Calculated properties

Te2As2Se, neutral Te-on-Se antisite in a sheet, 60-atom cell by HISS => ionization potential 5.36 eV
Cd3Zn2S5, (100) film, about 8 Å thick ({110} on the underlying cubic axes), with O for the outermost S by DFT-PBEsol => ionization potential 5.56 eV
rhombohedral Bi2 Mg1 Te4 in R-3m, rhombohedral, freestanding sheet, 1L nanosheet by HISS => ionization potential 5.67 eV
rhombohedral ordered Mg0.2Cd0.4Zn0.4Se in R3m, rhombohedral, (11-20) slab, film 4.1 angstroms in thickness by optPBE-vdW => ionization potential 6.03 eV
monoclinic Cd2 K2 O4 Sr1 in C2/m, monoclinic, (0 1 0) slab, film 7.4 angstroms in thickness by DFT-r2SCAN => ionization potential 4.06 eV
BaCuCrTe3 in P21/m, (010) surface, 4.2 Å film by HISS => ionization potential 5.25 eV
Na2HgSnSe4 in I-4, (100) surface, 16.8 Å film by TM => ionization potential 5.65 eV
orthorhombic C3 Ge1 Si4 in Pmc21, orthorhombic, (0 1 0) slab, film 11.3 angstroms in thickness by DFT-r2SCAN => ionization potential 5.29 eV